{"formula": "La₂Sb(100) slab", "sg": "I4/mmm, no. 139", "case": "9.3 Å film", "xc": "GGA-PBE", "density of states N(E) averaged over approximately E_F ± 0.2 eV [states/eV per atom]": 1.401}
{"formula": "B20 NiSi", "sg": "P213", "case": "(001) surface, 4.5 Å film", "xc": "GGA-PBE", "density of states N(E) averaged over approximately E_F ± 0.2 eV [states/eV per atom]": 0.322}